Ag5 Pd5 Sn2 (space group Pmmm), (1,1) superlattice | PBEsol (remark: doubtful) | RI at 589 nm 1.904
ordered GeS0.5Te0.5 (space group Pm) | mTASK (remark: doubtful) | RI at 589 nm 3.827
Ba1 Mg1 Si2 Sr1 Zn1 (space group Pmm2), (1,1) superlattice | PBEsol (remark: doubtful) | RI at 589 nm 4.255
SrCdBiH (space group P4/nmm) | HSE06 (remark: doubtful) | RI at 589 nm 4.490
Pd1 Ta1 V1 (space group P4mm), (1,1) superlattice | revTPSS (remark: doubtful) | RI at 589 nm 3.510
Ti1 W1 (space group Pm-3m) | PBEsol (remark: doubtful: two programs disagree under PBEsol) | RI at 589 nm 2.892
Ge1 Ir1 (space group Pnma) | r2SCAN (remark: doubtful) | RI at 589 nm 3.493
Ce1 La1 Pt8 (space group P4/mmm), (1,1) superlattice | PBEsol (remark: doubtful) | RI at 589 nm 3.725
TiGeO4 (space group P-421m), 2 + 2 superlattice | PBEsol (remark: doubtful: two programs disagree under PBEsol) | RI at 589 nm 2.696 | optical extinction coefficient at a wavelength of 193 nm 1.037
Pd1 Ta2 (space group P4/nmm) | r2SCAN (remark: doubtful: two programs disagree under PBEsol) | RI at 589 nm 3.784 | optical extinction coefficient at a wavelength of 193 nm 2.856
NbMoRu2Co2 (space group P-6m2), 1 + 1 superlattice | r2SCAN (remark: doubtful: two programs disagree under PBEsol) | RI at 589 nm 5.258 | optical extinction coefficient at a wavelength of 589 nm 5.024 | optical extinction coefficient at a wavelength of 193 nm 2.927
Ga1 La1 Te2 (space group Pmn21) | r2SCAN (remark: doubtful) | RI at 589 nm 4.807
As1 Ga2 In2 P1 Sb2 (space group P2), (2,2) superlattice | r2SCAN (remark: doubtful) | RI at 589 nm 3.566 | optical extinction coefficient at a wavelength of 193 nm 2.442